Compound; Space group; System; Theory; Result
In₃NSb₂; Immm; -; rev-vdW-DF2; "a 3.282 Å; b lattice parameter 5.357 Å; c-axis lattice parameter 15.96 Å; ρ 7.123 g cm⁻³; mean nearest-neighbor separation 2.586 Å"
Al₃Cu; P4/mmm; -; DFT (PBE); atomic volume 15 Å³ per atom
SmY2O4Cl; P4/mmm; at 3 GPa; DFT (PBE); calculated E_gap 0.0 eV
AlBN₂; P4̄m2; +2.4% [100]/[001] shear strain; DFT (PBEsol); "lowest Γ-point phonon frequency excluding acoustic modes (imaginary reported as negative) 423.4 cm-1; one-third of the trace of the high-frequency dielectric tensor 4.864"